Simulation summary

Mo in place of one Si atom 4.1 Å below the Si-terminated NbSi2(10-12) surface by BEEF-vdW on rescaled rev-vdW-DF2 geometries (remark: the same calculation in rev-vdW-DF2 missed its lab check on pure metals) → substitution energy of Mo for Si relative to bulk Mo and bulk Si 2.19 eV
W in place of one Al atom 5.3 Å below the Al-terminated Al3Ta(110) surface by RPBE on rescaled rev-vdW-DF2 geometries (remark: the same calculation in rev-vdW-DF2 missed its lab check on pure metals) → substitution energy of W for Al relative to bulk W and bulk Al 1.74 eV
Al in place of one Sc atom 2.6 Å below the Al/Sc-terminated Al3Sc(111) surface by r2SCAN+rVV10 on rescaled rev-vdW-DF2 geometries (remark: the same calculation in rev-vdW-DF2 missed its lab check on pure metals) → substitution energy of Al for Sc relative to bulk Al and bulk Sc 2.35 eV, segregation energy E_seg with respect to the same type of site at a depth of 4.9 Å (negative if this site is favoured) -0.45 eV
scandium replacing one host atom in the outermost plane of the iridium (111) surface by rev-vdW-DF2 (remark: this method missed its lab check on pure metals) → substitution energy of Sc for Ir relative to bulk Sc and bulk Ir -2.82 eV, segregation energy E_seg with respect to the same type of site at a depth of 4.4 Å (negative if this site is favoured) -0.71 eV
substitutional B at a site 4.4 Å below the Mo(110) surface by rev-vdW-DF2 (remark: this method missed its lab check on pure metals) → E_form(B_Mo) with respect to BH₃(g) − 3/2 H₂(g) and solid Mo 0.78 eV
F in place of one Ni atom 0.7 Å below the Ni-terminated δ-Ni2Si(100) surface, axes b < a < c, F relaxes off the site by BEEF-vdW on rescaled rev-vdW-DF2 geometries (remark: the same calculation in rev-vdW-DF2 missed its lab check on pure metals; the clean slab may be magnetic) → energy to replace nickel with fluorine, using ferromagnetic solid nickel and gas-phase HF minus ½ H₂ as reservoirs -0.34 eV
P_Si in NiSi(111) (Ni/Si-terminated, site depth 4.9 Å), axes b < a < c by rev-vdW-DF2 (remark: this method missed its lab check on pure metals) → E_form(P_Si) with respect to PH₃(g) − 3/2 H₂(g) and solid Si -0.16 eV
substitutional Mo at a site 5.2 Å below the Rh(110) surface by RPBE on rescaled rev-vdW-DF2 geometries (remark: the same calculation in rev-vdW-DF2 missed its lab check on pure metals) → substitution energy of Mo for Rh relative to bulk Mo and bulk Rh -0.98 eV
one titanium atom replacing a host atom 4.0 Å beneath the (111) face of ferromagnetic nickel by RPBE on rescaled rev-vdW-DF2 geometries (remark: the same calculation in rev-vdW-DF2 missed its lab check on pure metals) → Ti-for-Ni substitutional energy E_subst (reference states: pure solid Ti, pure ferromagnetic solid Ni) -1.39 eV
substitutional B at the Co site 3.8 Å below the Co/Si-terminated CoSi₂(110) surface by RPBE on rescaled rev-vdW-DF2 geometries (remark: the same calculation in rev-vdW-DF2 missed its lab check on pure metals) → substitution energy ΔE_sub (B source: BH₃ gas minus 3/2 H₂, Co sink: bulk ferromagnetic Co) 0.82 eV
one F atom replacing one Si atom 3.0 Å under the Si-terminated (111) face of NiSi₂, F relaxes off the site by r2SCAN+rVV10 on rescaled rev-vdW-DF2 geometries (remark: the same calculation in rev-vdW-DF2 missed its lab check on pure metals) → substitutional formation energy E_f (μ_F from gaseous HF minus 1/2 H₂, μ_Si from bulk solid Si) 1.46 eV, segregation energy E_seg with respect to the same type of site at a depth of 4.6 Å (negative if this site is favoured) -0.41 eV
Zn_Ni in NiAl(110) (Al/Ni-terminated, site depth 0.2 Å) by RPBE on rescaled rev-vdW-DF2 geometries (remark: the same calculation in rev-vdW-DF2 missed its lab check on pure metals) → Zn-for-Ni substitutional energy E_subst (reference states: pure solid Zn, pure ferromagnetic solid Ni) 0.41 eV, segregation energy E_seg with respect to the same type of site at a depth of 4.2 Å (negative if this site is favoured) -1.09 eV
As in place of one Ti atom 4.2 Å below the TiN(100) surface by rev-vdW-DF2 (remark: this method missed its lab check on pure metals) → E_form(As_Ti) with respect to AsH₃(g) − 3/2 H₂(g) and solid Ti 5.99 eV
Ag_Rh in RhAl(110) (Al/Rh-terminated, site depth 0.2 Å) by rev-vdW-DF2 (remark: this method missed its lab check on pure metals) → substitution energy of Ag for Rh relative to bulk Ag and bulk Rh 1.00 eV, segregation energy E_seg with respect to the same type of site at a depth of 4.3 Å (negative if this site is favoured) -1.46 eV
substitutional P at a site 4.4 Å below the W(110) surface by RPBE on rescaled rev-vdW-DF2 geometries (remark: the same calculation in rev-vdW-DF2 missed its lab check on pure metals) → E_form(P_W) with respect to PH₃(g) − 3/2 H₂(g) and solid W 1.48 eV
Ag_Ti in Al₃Ti(110) (Al-terminated, site depth 4.0 Å) by BEEF-vdW on rescaled rev-vdW-DF2 geometries (remark: the same calculation in rev-vdW-DF2 missed its lab check on pure metals) → substitution energy of Ag for Ti relative to bulk Ag and bulk Ti 1.60 eV
one zinc atom replacing a host atom 1.9 Å beneath the (0001) face of ferromagnetic cobalt by BEEF-vdW on rescaled rev-vdW-DF2 geometries (remark: the same calculation in rev-vdW-DF2 missed its lab check on pure metals) → Zn-for-Co substitutional energy E_subst (reference states: pure solid Zn, pure ferromagnetic solid Co) 0.32 eV, segregation energy E_seg with respect to the same type of site at a depth of 4.0 Å (negative if this site is favoured) 0.11 eV
B in place of one Ru atom 4.2 Å below the Ru/Si-terminated CsCl-type RuSi(110) surface, B relaxes off the site by r2SCAN+rVV10 on rescaled rev-vdW-DF2 geometries (remark: the same calculation in rev-vdW-DF2 missed its lab check on pure metals) → E_form(B_Ru) with respect to BH₃(g) − 3/2 H₂(g) and solid Ru 3.26 eV
As filling a single Rh vacancy 0.8 Å beneath the MnP-type RhSi(011) surface with Si termination, axes b < a < c, As relaxes off the site by RPBE on rescaled rev-vdW-DF2 geometries (remark: the same calculation in rev-vdW-DF2 missed its lab check on pure metals; metastable, as the impurity lies lower away from the site) → E_form(As_Rh) with respect to AsH₃(g) − 3/2 H₂(g) and solid Rh 1.50 eV
Si-terminated C49-TiSi₂(021) with one Ti atom 4.2 Å below the surface replaced by Al, axes a < c < b by r2SCAN+rVV10 on rescaled rev-vdW-DF2 geometries (remark: the same calculation in rev-vdW-DF2 missed its lab check on pure metals; the real surface would probably be partly covered by its own adatoms) → substitution energy of Al for Ti relative to bulk Al and bulk Ti 3.70 eV
substitutional I at a site 1.9 Å below the Pd(100) surface by RPBE on rescaled rev-vdW-DF2 geometries (remark: the same calculation in rev-vdW-DF2 missed its lab check on pure metals) → substitutional formation energy E_f (μ_I from gaseous HI minus 1/2 H₂, μ_Pd from bulk solid Pd) 0.59 eV, segregation energy E_seg with respect to the same type of site at a depth of 3.9 Å (negative if this site is favoured) -0.14 eV
substitutional Hf at a site 1.8 Å below the Cu(100) surface by BEEF-vdW on rescaled rev-vdW-DF2 geometries (remark: the same calculation in rev-vdW-DF2 missed its lab check on pure metals) → substitution energy of Hf for Cu relative to bulk Hf and bulk Cu 0.09 eV, segregation energy E_seg with respect to the same type of site at a depth of 5.4 Å (negative if this site is favoured) -0.10 eV
substitutional Nb at the Al site 4.4 Å below the Al/Ir-terminated IrAl(110) surface by BEEF-vdW on rescaled rev-vdW-DF2 geometries (remark: the same calculation in rev-vdW-DF2 missed its lab check on pure metals) → substitution energy of Nb for Al relative to bulk Nb and bulk Al 1.65 eV
B in place of one Si atom in the top plane of the Mo/Si-terminated tetragonal MoSi2(110) surface, B relaxes off the site by BEEF-vdW on rescaled rev-vdW-DF2 geometries (remark: the same calculation in rev-vdW-DF2 missed its lab check on pure metals) → E_form(B_Si) with respect to BH₃(g) − 3/2 H₂(g) and solid Si 0.25 eV, segregation energy E_seg with respect to the same type of site at a depth of 4.5 Å (negative if this site is favoured) -0.55 eV